| Formula | Space group | Case | Theory | Remark | Result |
|---|---|---|---|---|---|
| Mg2Pb5S4Se3 | R3m, rhombohedral | neutral sulfur-on-selenium antisite (S_Se) (site 2 of 3), supercell size: 42 atoms, reference: pure elements | GGA-PBEsol | doubtful: it relaxed to a cell whose proportions differ from the given one's by over 8% | formation energy -0.16 eV |
| FeCo4Ni7 | P-1 | (001) surface, 18.0 Å film | GGA-PBEsol | - | work function 5.20 eV |
| inverse perovskite La3InO | - | neutral vacant lanthanum site (Vac_La), 40-atom supercell | HISS | - | density of states within about 0.4 eV of the Fermi level 0.450 states/eV per atom |
| L12 TiPd3 | - | palladium-site cadmium (Cd_Pd), substituted fraction x = 1/24 | PBEsol+SOC | - | substitution energy 1.56 eV |